Simulation summary

## Ca₇Sb₃N₂ [I4/mmm], (001) surface plane
r2SCAN+rVV10 results
work function: 4.2 eV

## ThMnCo₄ [P6̄m2], (213̄2) surface plane
r²SCAN results
surface energy: 2.0 J/m2